Computed values

ScNbO4 (C2/m) was studied in DFT-PBEsol (remark: without LO-TO splitting), where its highest optical phonon frequency at Γ equals 854 cm⁻¹.
Within WC, BiBaKI6 (P312, no. 149) (remark: without LO-TO splitting) is found to have a highest optical phonon frequency at Γ of 123 cm⁻¹.
Ga2O (P63mc, no. 186) was studied in DFT-r2SCAN (remark: without LO-TO splitting), where its highest optical phonon frequency at Γ equals 490 cm⁻¹.
HfHgCl6 (R-3, no. 148) was studied in DFT-PBEsol (remark: without LO-TO splitting), where its highest optical phonon frequency at Γ equals 335 cm⁻¹.
CuPS3 (P42/mnm, no. 136) was studied in DFT-PBEsol (remark: without LO-TO splitting), where its highest optical phonon frequency at Γ equals 563 cm⁻¹.
Nb3Sc4Se (Cmmm, no. 65) was studied in MACE-MPA-0 (machine-learned potential) (remark: without LO-TO splitting), where its highest optical phonon frequency at Γ equals 245 cm⁻¹.
Within DFT (LDA), RbSrIrH6 (F-43m) (remark: without LO-TO splitting) is found to have a highest optical phonon frequency at Γ of 2035 cm⁻¹.
InCdAsS (R3m, no. 160) (with the lattice vectors of CdInPS) was studied in DFT-r2SCAN (remark: without LO-TO splitting), where its highest optical phonon frequency at Γ equals 295 cm⁻¹.
Within DFT-HSE06, Ni2Cd3 (P-3m1) (remark: without LO-TO splitting) is found to have a highest optical phonon frequency at Γ of 201 cm⁻¹.
Within DFT-PBEsol, Cs5H3F2 (C2/m) (remark: without LO-TO splitting) is found to have a highest optical phonon frequency at Γ of 661 cm⁻¹.
Zn2Cu4Y (I4/mmm, no. 139) was studied in PET-OMat-S (machine-learned potential) (remark: without LO-TO splitting), where its highest optical phonon frequency at Γ equals 266 cm⁻¹.
CdAgSr2 (Amm2, no. 38) (with the lattice vectors of Sr2AgZn) was studied in DFT-PBEsol (remark: without LO-TO splitting), where its highest optical phonon frequency at Γ equals 140 cm⁻¹.
Sn3S5Se (P31m, no. 157) ((0001) in-plane biaxial strain of +1.5%) was studied in PET-OMAD-S+D3(BJ) (machine-learned potential) (remark: without LO-TO splitting), where its highest optical phonon frequency at Γ equals 314 cm⁻¹.
Within DFT-PBEsol, AcSCl (F-43m, no. 216) ((111)-plane biaxial strain: +1%, cell clamped out of plane) (remark: without LO-TO splitting) is found to have a highest optical phonon frequency at Γ of 216 cm⁻¹.
Within SevenNet-l3i5 (machine-learned potential), CaBa2Te3 (P-3m1, no. 164) (remark: without LO-TO splitting) is found to have a highest optical phonon frequency at Γ of 157 cm⁻¹.
Within DFT-HSE06, InTe (Fm-3m, no. 225) (-1% [111] uniaxial strain) (remark: without LO-TO splitting) is found to have a highest optical phonon frequency at Γ of 81 cm⁻¹.
Zr3HfC2N2 (Cmmm, no. 65) was studied in DFT-PBEsol (remark: without LO-TO splitting), where its highest optical phonon frequency at Γ equals 663 cm⁻¹.
Within DFT-PBEsol, TaWMoRu (F-43m) (remark: without LO-TO splitting) is found to have a highest optical phonon frequency at Γ of 236 cm⁻¹.
Al4NPBi2 (Pm, no. 6) was studied in MACE-MPA-0 (machine-learned potential) (remark: doubtful: it relaxed to a cell whose proportions differ from the given one's by over 8%; without LO-TO splitting), where its highest optical phonon frequency at Γ equals 564 cm⁻¹.
SnNbHf2 (P4/mmm, no. 123) was studied in DFT-r2SCAN (remark: without LO-TO splitting), where its highest optical phonon frequency at Γ equals 193 cm⁻¹.
Within PET-OMat-S (machine-learned potential), ZnAlV6 (Amm2, no. 38) (remark: without LO-TO splitting) is found to have a highest optical phonon frequency at Γ of 389 cm⁻¹.
Within DFT-r2SCAN, CsIF6 (R-3, no. 148) ((10-10)-plane biaxial strain: +2%, cell clamped out of plane) (remark: without LO-TO splitting) is found to have a highest optical phonon frequency at Γ of 563 cm⁻¹.
Within SevenNet-0 (machine-learned potential), NiCaBa (P21/m, no. 11) (-2% [100] uniaxial strain) (remark: doubtful: it relaxed to a cell whose proportions differ from the given one's by over 8%; without LO-TO splitting) is found to have a highest optical phonon frequency at Γ of 181 cm⁻¹.
Within DFT-r2SCAN, AgRh2Y3 (P4/mmm, no. 123) ((001) in-plane biaxial strain of -1.5%) (remark: without LO-TO splitting) is found to have a highest optical phonon frequency at Γ of 186 cm⁻¹.